{"compound": "ordered Sn₀.₂Ge₀.₈Te", "space_group": "#160", "method": "r2SCAN+rVV10", "formation enthalpy [eV/atom]": -0.1}
{"compound": "Bi₃CuTe₄Br₂", "space_group": "#157", "method": "r2SCAN+rVV10", "formation enthalpy [eV/atom]": -0.3}